## monoclinic HfSnSiGeO8 (Cm, #8)
MACE-MPA-0 (machine-learned potential) results
maximum zone-centre vibrational frequency of the computational cell: 783.0 1/cm

## SrCaTiMnO6 (Pmmm)
DFT-PBEsol results
maximum zone-centre vibrational frequency of the computational cell: 809.0 1/cm
largest atomic spin magnetic moment: 2.564 μ_B

## Hf3TiO8 (I-42m)
DFT-PBEsol results
maximum zone-centre vibrational frequency of the computational cell: 736.9 1/cm

## rhombohedral ordered Al0.5Ga1.5O3 (R3, #146)
SevenNet-0 (machine-learned potential) results
maximum zone-centre vibrational frequency of the computational cell: 663.0 1/cm
alloy formation enthalpy from the R-3c parent compounds Al2O3 and Ga2O3: 2.525 meV atom⁻¹

## cubic ordered CdTe0.25Se0.75 (P-43m, #215)
BLYP results
maximum zone-centre vibrational frequency of the computational cell: 164.1 1/cm
alloy formation enthalpy from the F-43m parent compounds CdTe and CdSe: 12.33 meV atom⁻¹

## trigonal manganese titanium niobium phosphide (Mn3TiNb2P6) (P-31m, #162)
SevenNet-0 (machine-learned potential) results
maximum zone-centre vibrational frequency of the computational cell: 303.3 1/cm
alloy formation enthalpy from the P-3m1 parent compounds MnTiP2 and MnNbP2: 2.142 meV atom⁻¹

## BC2P (Pmm2)
PET-OMAD-S (machine-learned potential) results
maximum zone-centre vibrational frequency of the computational cell: 1047 1/cm

## LiNbO3-type ZnGeO3 (R3c)
DFT-PBEsol results
maximum zone-centre vibrational frequency of the computational cell: 713.1 1/cm

## rhombohedral Nb2Cd3Sb3P (R3m, #160)
PET-OMAD-S (machine-learned potential) results
maximum zone-centre vibrational frequency of the computational cell: 427.0 1/cm

## cubic ordered Na0.75Li0.25Cl (Pm-3m, #221)
PET-MAD-S 1.6+D3(BJ) (machine-learned potential) results
maximum zone-centre vibrational frequency of the computational cell: 232.6 1/cm

## AgI (Fm-3m)
DFT-PBEsol results
maximum zone-centre vibrational frequency of the computational cell: 109.5 1/cm

## silicon
DFT-PBEsol results
maximum zone-centre vibrational frequency of the computational cell: 508.2 1/cm

## In3AlN4 (Pm)
PET-OMAD-S (machine-learned potential) results
maximum zone-centre vibrational frequency of the computational cell: 657.8 1/cm

## zinc blende ZnS
Stillinger-Weber (force field) results
maximum zone-centre vibrational frequency of the computational cell: 473.4 1/cm

## orthorhombic lithium thiogermanate (Cmcm, #63)
DFT-PBE results
maximum zone-centre vibrational frequency of the computational cell: 445.1 1/cm

## cubic copper silver chloride (CuAg3Cl4) (P-43m, #215)
PET-OMAD-S (machine-learned potential) results
maximum zone-centre vibrational frequency of the computational cell: 244.3 1/cm
alloy formation enthalpy from the F-43m parent compounds CuCl and AgCl: -1.205 meV atom⁻¹

## SnPbPCl (P2/m)
DFT (LDA) results
maximum zone-centre vibrational frequency of the computational cell: 266.5 1/cm

## Yb4SO3 (Pm-3m)
DFT-PBE results
maximum zone-centre vibrational frequency of the computational cell: 380.4 1/cm
harmonic mean of the directional hole effective masses: 0.522 m₀

## ordered PtSe1.5S0.5, isolated sheet
PET-OMat-S (machine-learned potential) results
maximum zone-centre vibrational frequency of the computational cell: 296.4 1/cm

## cubic lead aluminum tantalum oxide (Pb2AlTaO6) (Fm-3m, #225)
DFT-PBEsol results
maximum zone-centre vibrational frequency of the computational cell: 826.1 1/cm
Poisson's ratio (Voigt–Reuss–Hill average): 0.279
longitudinal acoustic velocity (polycrystalline average): 5.664 km s⁻¹
isotropic aggregate V_S: 3.136 km s⁻¹
θ_D^el: 454.3 K

## MgGeAs2 (I-42d)
DFT-r2SCAN results
maximum zone-centre vibrational frequency of the computational cell: 294.3 1/cm

## tetragonal ordered Ba0.5Sr0.5F2 (P4/mmm, #123)
PBE+D3 results
maximum zone-centre vibrational frequency of the computational cell: 338.2 1/cm

## monoclinic ordered BiOI0.25Br0.75 (Pm, #6)
DFT-r2SCAN results
maximum zone-centre vibrational frequency of the computational cell: 502.9 1/cm
alloy formation enthalpy from the Pnma parent compounds BiOBr and BiOI: 6.921 meV atom⁻¹

## SnSi7 (P-43m)
PET-OMAD-S (machine-learned potential) results
maximum zone-centre vibrational frequency of the computational cell: 475.8 1/cm
ΔE_mix vs. Fd-3m Si and Fd-3m Sn: 69.53 meV atom⁻¹

## Ni6InSnBiSb (Pmm2)
SevenNet-l3i5 (machine-learned potential) results
maximum zone-centre vibrational frequency of the computational cell: 281.1 1/cm
alloy formation enthalpy from the Pmm2 parent compounds Ni6In2BiSb and Ni6Sn2BiSb: 0.175 meV atom⁻¹

## GaB3Sb2P2 (Cmm2)
DFT-PBEsol results
maximum zone-centre vibrational frequency of the computational cell: 634.8 1/cm
alloy formation enthalpy from the P-43m parent compounds GaB3P4 and GaB3Sb4: 106.4 meV atom⁻¹

## PbTiO3 (Amm2)
DFT-PBE results
maximum zone-centre vibrational frequency of the computational cell: 775.8 1/cm

## cubic ordered Si0.375Ge0.625 (P-43m, #215)
GFN1-xTB (tight binding) results
maximum zone-centre vibrational frequency of the computational cell: 326.7 1/cm
ΔE_mix vs. Fd-3m Ge and Fd-3m Si: -46.93 meV atom⁻¹

## monoclinic ordered Ta0.5Nb0.5WSO3 (Cm, #8)
PET-MAD-S 1.6 (machine-learned potential) results
maximum zone-centre vibrational frequency of the computational cell: 762.5 1/cm

## AlN, sheet
DFT-PBEsol results
maximum zone-centre vibrational frequency of the computational cell: 911.9 1/cm

## monoclinic HfSnS3O (Cm, #8)
SevenNet-l3i5 (machine-learned potential) results
maximum zone-centre vibrational frequency of the computational cell: 639.8 1/cm

## hexagonal Al4B4N4Sb3As (P-6m2, #187)
PET-MAD-S 1.6+D3(BJ) (machine-learned potential) results
maximum zone-centre vibrational frequency of the computational cell: 1030 1/cm